First-principles data

When the (105) surface of Sc5AsS4 (Immm) (ending in Sc5AsS4 over Sc5AsS4) is calculated with r2SCAN, the isotropic surface stress f (tensile positive) is 1.8 N/m.

When a native O interstitial in takedaite (Ca3(BO3)2) is calculated with HSE06 (remark: further charges may be stable), the (0/+) thermodynamic transition level above the valence band edge is 0.61 eV, the (0/+) thermodynamic transition level below the conduction band edge is 6.15 eV, the (2-/0) thermodynamic transition level above the valence band edge is 2.91 eV and the (2-/0) thermodynamic transition level below the conduction band edge is 3.84 eV.

When a P substitutional on S in YAuS2 (R-3m) (in the growth environment that most promotes this defect) is calculated with r²SCAN+rVV10 with HSE06 band edges, the formation energy at the VBM for charge state +1 is 2.96 eV, the formation energy at the VBM for charge state 0 is 3.38 eV and the formation energy at the VBM for charge state -1 is 4.34 eV.

When F vacancy hopping in orthorhombic YF3 (q = +1) is calculated with RPA+ on r²SCAN's orbitals (remark: not checked against measurements), the migration energy for a single jump over the third-shortest distance (2.58 Å) is 0.32 eV.

We ran r²SCAN+rVV10 with HSE06 band edges on Nb on Te's site in Cs2TeI6 (Fm-3m) (in equilibrium with the phases into which the crystal would decompose) and found that its formation energy for EF in the middle of the band gap is 0.14 eV.

When the tetragonal As2O5 (101) surface (outermost layer As, subsurface O and O, from the bulk band edges) is calculated with r2SCAN, the electron affinity is 6.01 eV.

We ran HSE06 on a S substitutional on O in Sm(IO3)3 (P21/c) (4e (0.36, 0.66, 0.05)) (remark: 4f levels left out) and found that its (0/+) thermodynamic transition level above the valence band edge is 2.26 eV and its (0/+) thermodynamic transition level below the conduction band edge is 2.74 eV.

We ran r²SCAN with HSE06 band edges on a native O interstitial in Bi3SbO7 (P-1) (in the growth environment that most promotes this defect) (remark: further charges may be stable) and found that its formation energy for EF in the middle of the band gap is 1.41 eV.

When the MgH2Se2O8 (011) surface (P21/c) (outermost layer O (out of HO), subsurface a half layer of O, Se, H, H (out of HO) and 2 O) is calculated with r2SCAN, the theoretical Eg(surface) is 3.90 eV.

We ran r²SCAN with HSE06 band edges on antisite B on the S sublattice in SrB2S4 (P21/c) (Wyckoff position 4e (0.47, 0.2, 0.06), at the chemical potential limit most favorable to the defect) (remark: further charges may be stable) and found that its formation energy at the VBM for charge state -3 is 12.52 eV.

When Cl on S's site in Li4P2S6 (P-3m1) (site 6i at 0.23 0.77 0.24, in the growth that favours it most) is calculated with r²SCAN with HSE06 band edges, the formation energy for EF in the middle of the band gap is 1.57 eV.

When the filled skutterudite LaRu4As12 (110) surface (outermost layer a half layer of As, subsurface Ru2As2 and, on the other side, outermost layer a half layer of As, subsurface As) is calculated with r2SCAN, the avg. surface energy γs is 1.32 J m-2 and the mean direction-averaged surface stress (tensile positive) is 0.1 N/m.